formula & space group & method & Ba 5d PDOS at E$_{F}$ (states/eV/Ba atom) & As 4s PDOS at E$_{F}$ (states/eV/As atom) & As 4p PDOS at E$_{F}$ (states/eV/As atom) & At 6p PDOS at E$_{F}$ (states/eV/At atom) \\
\hline
Ba$_{3}$AsAt$_{2}$ & C2/m & r2SCAN+rVV10 & 0.81 & 0.013 & 0.057 & 0.034 \\